Q: What does r²SCAN give for NiCoTiMg [F-43m]?
A: The volume-specific absorption cross-section σ_abs/V of a small sphere in H₂O (400–700 nm) is 12 μm²/μm³ and the volume-specific absorption cross-section σ_abs/V of a small sphere in H₂O (700–1350 nm) is 4.9 μm²/μm³.

Q: What does r²SCAN give for ZnPd4Y5 [P4/mmm]?
A: The volume-specific absorption cross-section σ_abs/V of a small sphere in H₂O (400–700 nm) is 31 μm²/μm³ and the volume-specific absorption cross-section σ_abs/V of a small sphere in H₂O (700–1350 nm) is 7.3 μm²/μm³.

Q: What does r²SCAN give for In5Au2Sc4 [P2/m]?
A: The volume-specific absorption cross-section σ_abs/V of a small sphere in H₂O (400–700 nm) is 17 μm²/μm³ and the volume-specific absorption cross-section σ_abs/V of a small sphere in H₂O (700–1350 nm) is 5.5 μm²/μm³.

Q: What does r²SCAN give for InAu4Y5 [P4/mmm]?
A: The volume-specific absorption cross-section σ_abs/V of a small sphere in H₂O (400–700 nm) is 23 μm²/μm³ and the volume-specific absorption cross-section σ_abs/V of a small sphere in H₂O (700–1350 nm) is 7.9 μm²/μm³.

Q: What does r²SCAN+rVV10 give for Ir2CsSb2 [I4/mmm]?
A: The volume-specific absorption cross-section σ_abs/V of a small sphere in H₂O (400–700 nm) is 16 μm²/μm³ and the volume-specific absorption cross-section σ_abs/V of a small sphere in H₂O (700–1350 nm) is 4.3 μm²/μm³.

Task: estimate the r²SCAN+rVV10 result for Y6Sb2AsSe3 [C2/m].
Answer: volume-specific absorption cross-section σ_abs/V of a small sphere in H₂O (400–700 nm) 12 μm²/μm³ and volume-specific absorption cross-section σ_abs/V of a small sphere in H₂O (700–1350 nm) 20 μm²/μm³

Q: What does r²SCAN give for MnCrWV [F-43m]?
A: The volume-specific absorption cross-section σ_abs/V of a small sphere in H₂O (400–700 nm) is 7.4 μm²/μm³ and the volume-specific absorption cross-section σ_abs/V of a small sphere in H₂O (700–1350 nm) is 3.5 μm²/μm³.

Task: estimate the r²SCAN result for Ca2AgGe [P4/mmm].
Answer: volume-specific absorption cross-section σ_abs/V of a small sphere in H₂O (400–700 nm) 34 μm²/μm³ and volume-specific absorption cross-section σ_abs/V of a small sphere in H₂O (700–1350 nm) 3.3 μm²/μm³

Task: estimate the r²SCAN result for Hf3SnC2 [P63/mmc].
Answer: volume-specific absorption cross-section σ_abs/V of a small sphere in H₂O (400–700 nm) 15 μm²/μm³ and volume-specific absorption cross-section σ_abs/V of a small sphere in H₂O (700–1350 nm) 5.7 μm²/μm³

Task: estimate the r²SCAN result for TaCrIr2 [I4/mmm].
Answer: volume-specific absorption cross-section σ_abs/V of a small sphere in H₂O (400–700 nm) 8.7 μm²/μm³ and volume-specific absorption cross-section σ_abs/V of a small sphere in H₂O (700–1350 nm) 3.8 μm²/μm³

Q: What does r²SCAN+rVV10 give for PaPb2Rb2S6 [C2/m]?
A: The volume-specific absorption cross-section σ_abs/V of a small sphere in H₂O (400–700 nm) is 4.3 μm²/μm³ and the volume-specific absorption cross-section σ_abs/V of a small sphere in H₂O (700–1350 nm) is 4.7 μm²/μm³.

Q: What does r²SCAN give for Mg3Au2 [I4/mmm]?
A: The volume-specific absorption cross-section σ_abs/V of a small sphere in H₂O (400–700 nm) is 11 μm²/μm³ and the volume-specific absorption cross-section σ_abs/V of a small sphere in H₂O (700–1350 nm) is 2.2 μm²/μm³.